When Zr3NbV4Ge4 (space group #107) is calculated with PBEsol, the density of states within about 0.4 eV of the Fermi level is 0.510 states/eV per atom, the shear modulus (Hill average) is 74.98 GPa, the Young's modulus (Hill average) is 196.1 GPa, the elastic constant C11 is 365.7 GPa, the elastic constant C12 is 39.41 GPa and the elastic constant C13 is 96.31 GPa.